DFT results

Q: What does an independent-particle absorption spectrum (r²SCAN, shifted to HSE06's gap) give for tetragonal PaBO4 (I41/amd)?
A: The independent-particle electronic dielectric constant is 4.53, the independent-particle birefringence Δn in the long-wavelength limit is 0.064, the index of refraction n(λ → ∞) at the independent-particle level is 2.13, the birefringence Δn at 589 nm for a photon energy below the direct gap is 0.063, the refractive index at 589 nm (for photon energies below the direct gap) is 2.19 and the spread in the absorption edge across light polarizations is 0.05 eV.